{"compound": "zirconium cobalt phosphide ZrCoP", "space_group": "Pnma", "method": "r²SCAN", "stiffness coefficient c44 [GPa]": 139, "stiffness coefficient c55 [GPa]": 124, "stiffness coefficient c66 [GPa]": 148}
{"compound": "B27 HfB", "method": "r²SCAN", "stiffness coefficient c11 [GPa]": 411, "stiffness coefficient c12 [GPa]": 94.0, "stiffness coefficient c13 [GPa]": 112, "stiffness coefficient c22 [GPa]": 478, "stiffness coefficient c23 [GPa]": 90.9, "stiffness coefficient c33 [GPa]": 357}
{"compound": "La4SnAs2Se", "space_group": "P2/m", "method": "r2SCAN+rVV10", "stiffness coefficient c44 [GPa]": 51.5, "stiffness coefficient c55 [GPa]": 52.6, "stiffness coefficient c66 [GPa]": 39.8, "stiffness coefficient c15 [GPa]": -20.8, "stiffness coefficient c25 [GPa]": 20.8, "stiffness coefficient c35 [GPa]": -1.6}
{"compound": "CdInSbS", "space_group": "R3m", "method": "r2SCAN+rVV10", "stiffness coefficient c11 [GPa]": 82.1, "stiffness coefficient c12 [GPa]": 35.9, "stiffness coefficient c13 [GPa]": 32.1, "stiffness coefficient c33 [GPa]": 86.6, "stiffness coefficient c44 [GPa]": 15.9, "stiffness coefficient c14 [GPa]": -7.6}
{"compound": "orthorhombic Ca2Sn", "method": "r²SCAN", "stiffness coefficient c11 [GPa]": 37.3, "stiffness coefficient c12 [GPa]": 24.6, "stiffness coefficient c13 [GPa]": 16.5, "stiffness coefficient c22 [GPa]": 66.6, "stiffness coefficient c23 [GPa]": 30.2, "stiffness coefficient c33 [GPa]": 65.7}
{"compound": "CsGaUO2(PO4)2", "space_group": "P-1", "method": "r²SCAN", "stiffness coefficient c24 [GPa]": 4.7, "stiffness coefficient c25 [GPa]": -2.2, "stiffness coefficient c26 [GPa]": -5.5, "stiffness coefficient c34 [GPa]": -7.6, "stiffness coefficient c35 [GPa]": -22.2, "stiffness coefficient c36 [GPa]": -2.3}
{"compound": "Ba5As2O2", "space_group": "Ima2", "method": "r2SCAN+rVV10", "stiffness coefficient c11 [GPa]": 62.3, "stiffness coefficient c12 [GPa]": 37.0, "stiffness coefficient c13 [GPa]": 31.0, "stiffness coefficient c22 [GPa]": 60.7, "stiffness coefficient c23 [GPa]": 32.0, "stiffness coefficient c33 [GPa]": 64.0}
{"compound": "strontium nickel oxide SrNi2O4", "space_group": "P2_1/m", "method": "r2SCAN+U", "stiffness coefficient c44 [GPa]": 24.5, "stiffness coefficient c55 [GPa]": 77.2, "stiffness coefficient c66 [GPa]": 40.6, "stiffness coefficient c15 [GPa]": 4.2, "stiffness coefficient c25 [GPa]": -7.3, "stiffness coefficient c35 [GPa]": -0.7}